Simulation summary

| formula | symmetry | case | functional | remark | result |
|---|---|---|---|---|---|
| m-hafnium dioxide | - | N–N complex (N_{O}–N_{O}), on the O site with 3 Hf neighbours at a mean 2.08 Å and the O site with 3 Hf neighbours at a mean 2.08 Å, net spin 1 μB at charge +3 and 2 μB at charge +2, in a metastable form at charge +3 | hybrid DFT (HSE06) | it has rearranged away from the named sites; the spin is unsure; such barriers missed their lab check, and real ones can be far lower | classical capture barrier from the configuration-coordinate curves (electron capture at charge +3) 1.30 eV; Marcus capture barrier (electron capture at charge +3) 1.14 eV |
| c-silicon | - | F–As complex (Fᵢ–As_{Si}), net spin 0 μB at charge +2 and 1 μB at charge +1 | hybrid DFT (HSE06) | one charge is never the lowest (negative U); the pair isn't bound at some charges; such barriers missed their lab check, and real ones can be far lower | classical capture barrier from the configuration-coordinate curves (hole capture at charge +1) 0.13 eV |
| 4H-SiC | P63mc | Mg on Si's site next to interstitial F, on the hexagonal site of Si, net spin 1 μB at charge -2 and 0 μB at charge -3 | DFT (r2SCAN) | one charge is never the lowest (negative U); the pair isn't bound at some charges; the carrier changes its orbital on the way; such barriers missed their lab check, and real ones can be far lower | classical capture barrier from the configuration-coordinate curves (electron capture at charge -2) 0.01 eV; Marcus capture barrier (electron capture at charge -2) 0.04 eV; Marcus capture barrier (hole capture at charge -3) 0.69 eV |
| sphalerite zinc telluride | - | vacant Te site (Va_{Te}), net spin 1 μB at charge +1 and 0 μB at charge 0 | DFT (r2SCAN) | one charge is never the lowest (negative U); one vibration describes it poorly; such barriers missed their lab check, and real ones can be far lower | classical capture barrier from the configuration-coordinate curves (electron capture at charge +1) 0.07 eV |
| β-Ga2O3 | C2/m | S on O's site next to a vacancy of Ga, on the Ga site with 4 O neighbours at a mean 1.84 Å and the O site with 3 Ga neighbours at a mean 1.87 Å, net spin 1 μB at charge 0 and 0 μB at charge -1 | DFT (r2SCAN) | the same atoms are lower as another defect; the host also self-traps holes; such barriers missed their lab check, and real ones can be far lower | classical capture barrier from the configuration-coordinate curves (hole capture at charge -1) 0.49 eV; Marcus capture barrier (hole capture at charge -1) 0.24 eV |
| monoclinic ZrO2 | P21/c | interstitial N, net spin 1 μB at charge -2 and 0 μB at charge -3 | DFT (r2SCAN) | one charge is never the lowest (negative U); the carrier changes its orbital on the way; such barriers missed their lab check, and real ones can be far lower | classical capture barrier from the configuration-coordinate curves (electron capture at charge -2) 0.04 eV; Marcus capture barrier (electron capture at charge -2) 0.03 eV |
| HfZrO₄ (HZO) | No. 7 | Au dopant on a Hf site (Au_{Hf}), net spin 1 μB at charge 0 and 0 μB at charge -1 | hybrid DFT (HSE06) | the host also self-traps holes; such barriers missed their lab check, and real ones can be far lower | classical capture barrier from the configuration-coordinate curves (hole capture at charge -1) 0.05 eV; Marcus capture barrier (hole capture at charge -1) 0.03 eV |
| bixbyite In2O3 | Ia-3 | Ag on In's site, on the In site with 6 O neighbours at a mean 2.18 Å, net spin 1 μB at charge +1 and 0 μB at charge 0, in a metastable form at charge 0 | hybrid DFT (HSE06) | a lower electronic state was found; the host also self-traps holes; from an extrapolated curve; such barriers missed their lab check, and real ones can be far lower | classical capture barrier from the configuration-coordinate curves (hole capture at charge 0) 0.03 eV |
| InGaZnO₄ (IGZO) | No. 10 | vacancy–Al complex (Va_{In}–Al_{Zn}), with its cations ordered, on the In site with 6 O neighbours at a mean 2.19 Å, net spin 2 μB at charge 0 and 1 μB at charge -1 | DD-r2SCAN | one charge is never the lowest (negative U); the same atoms are lower as another defect; the spin is unsure; from an extrapolated curve; such barriers missed their lab check, and real ones can be far lower | classical capture barrier from the configuration-coordinate curves (electron capture at charge 0) 0.24 eV; classical capture barrier from the configuration-coordinate curves (hole capture at charge -1) 0.00 eV |
| wurtzite gallium(III) nitride | No. 186 | Mg–Li complex (Mg_{Ga}–Li_{Ga}), net spin 1 μB at charge 0 and 2 μB at charge -1, in a metastable form at charge 0 | hybrid DFT (HSE06) | may be a broken-symmetry spin state; the carrier changes its orbital on the way; from an extrapolated curve; such barriers missed their lab check, and real ones can be far lower | classical capture barrier from the configuration-coordinate curves (hole capture at charge -1) 0.02 eV; Marcus capture barrier (hole capture at charge -1) 0.02 eV |
| w-aluminum nitride | - | vanadium dopant on an Al site, net spin 0 μB at charge +2 and 1 μB at charge +1 | DD-r2SCAN | such barriers missed their lab check, and real ones can be far lower | classical capture barrier from the configuration-coordinate curves (hole capture at charge +1) 0.22 eV; Marcus capture barrier (hole capture at charge +1) 0.19 eV |
| zinc-blende indium(III) phosphide | No. 216 | interstitial P (Pᵢ), net spin 0 μB at charge +3 and 1 μB at charge +2 | hybrid DFT (HSE06) | one charge is never the lowest (negative U); one vibration describes it poorly; from an extrapolated curve; such barriers missed their lab check, and real ones can be far lower | classical capture barrier from the configuration-coordinate curves (electron capture at charge +3) 0.18 eV |
| antiferrodistortive strontium titanium oxide | - | vanadium dopant on a Ti site, net spin 1 μB at charge 0 and 2 μB at charge -1 | hybrid DFT (HSE06) | the carrier changes its orbital on the way; depends on the cell's size; may include a distortion of the host itself; such barriers missed their lab check, and real ones can be far lower | classical capture barrier from the configuration-coordinate curves (electron capture at charge 0) 0.02 eV; Marcus capture barrier (electron capture at charge 0) 0.02 eV; Marcus capture barrier (hole capture at charge -1) 0.51 eV |
| MgO (magnesia) | No. 225 | Hg dopant on a Mg site (Hg_{Mg}), net spin 2 μB at charge +2 and 1 μB at charge +1 | DFT (r2SCAN) | one charge would lose its carrier to a band; the carrier changes its orbital on the way; such barriers missed their lab check, and real ones can be far lower | classical capture barrier from the configuration-coordinate curves (hole capture at charge +1) 0.23 eV |
| hexagonal lanthanum(III) oxide | - | vanadium dopant on a La site, net spin 3 μB at charge -1 and 4 μB at charge -2, in a metastable form at charge -1 | DFT (r2SCAN) | it has rearranged away from the named sites; such barriers missed their lab check, and real ones can be far lower | classical capture barrier from the configuration-coordinate curves (electron capture at charge -1) 0.11 eV |